1. bare W(110), reaction Zr(NMe2)4 → C8H23N4Zr* + H* (by C-H scission; Zr(NMe2)4 = tetrakis(dimethylamido)zirconium) at a full inhibitor layer of aniline (bound by aniline → C6H6N* + ½ H2; 2.7 per nm²), less one molecule per cell,, 1.48 nm² cell: rev-vdW-DF2//r2SCAN+rVV10 (remark: not checked against measurements) ETS − E(separated reactants) -0.22 eV, ΔE‡ shift of the TS level by the inhibitor (inhibited − uninhibited, best site on each) 2.99 eV, energy change of reaction from isolated reactants to adsorbed products -1.37 eV
2. bare Cu(111), reaction CoCp(CO)2 → Co(C5H5)(CO)* + CO* (CoCp(CO)2 = dicarbonyl(cyclopentadienyl)cobalt) at a full inhibitor layer of acetylacetone (enol) (bound by Hacac → C5H7O2* + ½ H2; 2.7 per nm²), less one molecule per cell,, 1.48 nm² cell: r2SCAN+rVV10 (remark: not checked against measurements; an unconfirmed saddle; the inhibitors move aside, over an unknown barrier) ETS − E(separated reactants) -1.02 eV, activation energy Ea referenced to the adsorbed state 0.23 eV, ΔE‡ shift of the TS level by the inhibitor (inhibited − uninhibited, best site on each) 0.06 eV
3. Ru(0001) (clean surface), reaction Ru(EtCp)2 → C14H17Ru* + H* (by C-H scission; Ru(EtCp)2 = bis(ethylcyclopentadienyl)ruthenium) at a full inhibitor layer of phenylphosphonic acid (bound by PhPO3H2 → PC6H6O3* + ½ H2; 1.9 per nm²), 1.57 nm² supercell: r2SCAN+rVV10 (remark: not checked against measurements) ETS − E(separated reactants) 0.92 eV, activation energy Ea referenced to the adsorbed state 2.17 eV, ΔE‡ shift of the TS level by the inhibitor (inhibited − uninhibited, best site on each) 3.21 eV, energy change of reaction from isolated reactants to adsorbed products 0.59 eV
4. amorphous HfO2 with 6.7 OH/nm², reaction O-[C3H9Si]* + GaMe3 → O-GaMe2* + [C3H9Si]Me (GaMe3 = trimethylgallium) at a full inhibitor layer of (dimethylamino)trimethylsilane (bound by SiMe3(NMe2) + H* → SiC3H9* + C2H7N; 2.5 per nm²), 1.19 nm² supercell: HSE06-D3(BJ)//r2SCAN+rVV10 (remark: not checked against measurements; one patch of a glass that a learned potential made) ETS − E(separated reactants) 1.73 eV, activation energy Ea referenced to the adsorbed state 2.60 eV, energy change of reaction from isolated reactants to adsorbed products -0.38 eV, overall reaction energy, separated reactants to separated products 0.23 eV
5. bare TiN(100), reaction [CH3O]* + Ru(tmm)(CO)3 → [CH3O]Ru(tmm)(CO)2* + CO (Ru(tmm)(CO)3 = tricarbonyl(trimethylenemethane)ruthenium) at a full inhibitor layer of trimethoxy(phenyl)silane (bound by SiPh(OMe)3 → SiC8H11O2* + CH3O*; 1.1 per nm²), 1.78 nm² cell: r2SCAN+rVV10 (remark: not checked against measurements; from a constrained structure, not a true saddle) ETS − E(separated reactants) 0.99 eV, activation energy Ea referenced to the adsorbed state 1.85 eV
6. amorphous SiO2 with 4.1 OH/nm², reaction [C6H5O]* + MoO2Cl2 → Cl* + [C6H5O]MoO2Cl at a full inhibitor layer of phenol (bound by phenol + OH* → C6H5O* + H2O; 4.1 per nm²), less one molecule per cell,, 1.45 nm² supercell: HSE06-D3(BJ)//r2SCAN+rVV10 (remark: not checked against measurements; one patch of a glass that a learned potential made; the slab has a lower form) ETS − E(separated reactants) 1.31 eV, activation energy Ea referenced to the adsorbed state 1.97 eV, energy change of reaction from isolated reactants to adsorbed products 0.24 eV, overall reaction energy, separated reactants to separated products 0.84 eV